Formula & Symmetry & Case & Method & Remark & Result \\
\hline
MoSn3S4Se4 & Pm & - & SCAN+rVV10 & - & density of states within about 0.4 eV of the Fermi level 0.263 states/eV per atom \\
LuCo3CuC & P6/mmm & +0.8% uniaxial strain along [0001] & DFT-PBEsol & - & density of states within about 0.4 eV of the Fermi level 0.996 states/eV per atom; energy relative to the unstrained cell 0.699 meV/atom; uniaxial stress, positive in tension 2.449 GPa \\
Mg2Ga & Pnma & - & DFT-r2SCAN & - & density of states within about 0.4 eV of the Fermi level 0.286 states/eV per atom; energy relative to the P-62c structure 6.49 meV/atom \\
Sn2P3O10 & Cm & - & BEEF-vdW & doubtful: the average over energy may be far from the value at the Fermi level itself, and can even change the other way & density of states within about 0.4 eV of the Fermi level 0.231 states/eV per atom \\
SrOsFeS6 & P-31m & - & DFT-r2SCAN & - & density of states within about 0.4 eV of the Fermi level 0.572 states/eV per atom \\
BaTa4C6 & P4/mmm & +2% uniaxial strain along [110], other dimensions held & DFT-r2SCAN & - & density of states within about 0.4 eV of the Fermi level 0.489 states/eV per atom; energy relative to the unstrained cell 4.351 meV/atom; uniaxial stress, positive in tension 4.678 GPa \\
güggenite (MgCu2O3) & - & - & AM05 & - & density of states within about 0.4 eV of the Fermi level 0.372 states/eV per atom \\
HfZrTi6N8 & Fmmm & +4.5% shear strain between [100] and [010] & mBEEF & - & density of states within about 0.4 eV of the Fermi level 0.399 states/eV per atom \\
Co2AgS4 & Fd-3m & - & DFT-HSE06 & - & density of states within about 0.4 eV of the Fermi level 0.315 states/eV per atom \\
cobalt metagermanate & R32 & no spin & DFT-r2SCAN & - & density of states within about 0.4 eV of the Fermi level 0.749 states/eV per atom; energy relative to the ferromagnetic start 1259 meV per Co atom \\
C10H6Br2AgAt4N2 & P-1 & at 1 GPa & r2SCAN+D3(BJ)-ATM+SOC & doubtful: the average over energy may be far from the value at the Fermi level itself, and can even change the other way & density of states within about 0.4 eV of the Fermi level 0.198 states/eV per atom \\
FeCoNi6 & Cmcm & - & DFT-HSE06 & - & density of states within about 0.4 eV of the Fermi level 0.329 states/eV per atom; spin polarisation near the Fermi level -37.63 %; largest spin moment on one atom 3.396 μB \\
Ag3TeSe4 & Cmmm & +0.5% uniaxial strain along [001] & DFT-r2SCAN & doubtful & density of states within about 0.4 eV of the Fermi level 0.442 states/eV per atom \\
NaLiAuF6 & P-31c & on the lattice of NaLiCuF6 & DFT-PBEsol & doubtful: the average over energy may be far from the value at the Fermi level itself, and can even change the other way & density of states within about 0.4 eV of the Fermi level 0.608 states/eV per atom \\
Ta2MoWSi2C6 & Cm & +1.2% biaxial strain in the (001) plane & vdW-DF-cx & - & density of states within about 0.4 eV of the Fermi level 0.426 states/eV per atom \\
Ti3NbMn4 & Fmmm & - & DFT-HSE06 & - & density of states within about 0.4 eV of the Fermi level 0.910 states/eV per atom \\